Calculated properties

Calculations on the neutral V_Sn defect in a sheet of Br3LiSn (cell size N_atoms = 20) with DFT (LDA) (remark: doubtful) yield an ionization potential of 6.22 eV.
With MACE-MPA-0 (machine-learned potential), we obtain for Lu4OS3Te3 (space group C2) a highest zone-centre vibration of the computed cell of 355.3 cm⁻¹.
Calculations on the neutral V_Co defect (site 2 of 3) in Al2Co5Ir (space group Amm2) (cell size N_atoms = 32) with DFT-r2SCAN (remark: doubtful: a reported test of magnetic order or of stability may not show what is said of it) yield a density of states within about 0.4 eV of the Fermi level of 0.663 states/eV per atom, a spin polarisation near the Fermi level of -54.16 %, a net spin moment of the cell of 32.69 μB and a largest spin moment on one atom of 2.137 μB.
With OFR2, we obtain for CoV (space group Pm-3m) a density of states within about 0.4 eV of the Fermi level of 0.885 states/eV per atom, a spin polarisation near the Fermi level of 70.70 % and a largest spin moment on one atom of 1.290 μB.
With DFT-HSE06, we obtain for the neutral Pd_Y defect (next to 6 In, 1 Pd and 7 Rh) in In2PdRh3Y2 (space group P3m1) (cell size N_atoms = 32) a density of states within about 0.4 eV of the Fermi level of 0.434 states/eV per atom.
Calculations on a (1 1 0)-oriented Br3CsPd surface (space group C2/c) (film 19.0 angstroms in thickness) with DFT-HSE06 yield a calculated band gap of 2.34 eV.
With CAM-B3LYP+SOC, we obtain for Zn substituting for Hg (site 2 of 3) in Ag4Hg3Sn2Se9 (space group P1) (1 in 6) (remark: doubtful) a calculated widest gap near the Fermi level of 2.990 eV and a calculated gap between filled and empty levels of 2.990 eV.
With OFR2, we obtain for the neutral B_i defect in FeMnO6Sr2 (space group P4/mmm) (vs. pure elements, 40 atoms/cell) (remark: doubtful: it includes the strain energy of another functional's geometry) a formation energy of -1.16 eV.
With DFT-r2SCAN, we obtain for a (100) film of Rh3Sn4 (thickness ~12 Å, Cu replacing the outermost Rh atoms) a calculated band gap of 0.00 eV.
Calculations on a (0 1 0)-oriented CGe2Si2 surface (space group Cm) (film 7.2 angstroms in thickness) with r²SCAN+rVV10 yield a calculated smallest direct gap of 0.315 eV.
Calculations on Nb5Ta4Ti (space group P4/mmm) with PET-OMat-S (machine-learned potential) yield a lowest optical phonon at the zone centre (negative if imaginary) of 19.78 cm⁻¹.
Calculations on the (001) surface of PtSbTe (space group P213) (13.1 Å film) with rMS-RPBEl yield a work function of 4.47 eV.